Calculated properties

Fe2Ni2Tl (space group R-3m) | PBEsol | bulk modulus K 158 GPa
CdYAuGa (space group F-43m) | PBEsol (remark: doubtful) | DOS near EF (about ±0.2 eV) 0.359 states/eV per atom | average Fermi velocity 8.100 10⁵ m/s